| Compound | Functional | Nearest surface Ta distance from adsorbate Al [Å] | Shortest Al-Al bond length at the adsorbate/surface interface [Å] | Nearest surface Al distance from adsorbate H [Å] | Al–N bond distance in the adsorbate [Å] | C–N bond distance in the adsorbate [Å] | d_max(Al-H) within the adsorbate [Å] |
|---|---|---|---|---|---|---|---|
| AlH2(N(CH3)3) on the Al-terminated Al3Ta(110) surface | rev-vdW-DF2 | 2.66 | 2.66 | 1.86 | 2.08 | 1.49 | 1.76 |